First-principles data

1. Pb3SnI8 [P3m1]: optB88-vdW reciprocal of the direction-averaged inverse hole effective mass 0.937 m₀
2. AgAlS2 [P3m1], +2% uniaxial strain along [1-100], other dimensions held: DFT (r2SCAN) reciprocal of the direction-averaged inverse hole effective mass 0.849 m₀, ΔE vs. the undeformed cell 2.895 meV atom⁻¹, uniaxial tensile stress (negative in compression) 2.411 GPa